First-principles data

Formula	Case	Method	Remark	Standard Gibbs energy change (ΔG°, 25 °C) [kJ/mol]
aqueous conversion of [HfCl3(OH)(H2O)2] (octahedral, singlet) to [HfCl3(OH)(H2O)3] (pentagonal bipyramidal, singlet)	water gained or lost referenced to the liquid	LC-ωPBE-D3(BJ)/SMD//B3LYP-D4 with no outer waters	not checked against measurements	19.3
the aqueous conversion of [Fe(C3H4N2)(H2O)5]²⁺ (octahedral, quintet, ligand bound by 1 ring N, protonated at ring N) to [Fe(C3H4N2)(H2O)4]²⁺ (trigonal bipyramidal, quintet, ligand bound by 1 ring N, protonated at ring N)	balanced by liquid water; ligand, in any protonation state: pyrazole	r2SCAN-D4/SMD//B3LYP-D4 with no outer waters	not checked against measurements	13.5
aqueous conversion of [WO2(C3H2O4)(OH)(H2O)]⁻ (distorted octahedral, singlet, ligand bound by 2 carboxyl O) to [WO2(C3H3O4)(OH)2(H2O)]⁻ (octahedral, singlet, ligand bound by 1 carboxyl O, protonated at carboxyl O)	balanced by liquid water; ligand, in any protonation state: malonate	LC-ωPBE-D3(BJ)/SMD//B3LYP-D4 with no outer waters	not checked against measurements	16.5
aqueous conversion of [Zr(C5H7O2)(OH)3(H2O)] (distorted octahedral, singlet, ligand bound by 2 carbonyl O) to [Zr(C5H7O2)(OH)3] (trigonal bipyramidal, singlet, ligand bound by 2 carbonyl O)	balanced by liquid water; ligand, in any protonation state: acetylacetonate	PBE0-D3(BJ)/SMD//B3LYP-D4 with no outer waters	not checked against measurements	13.0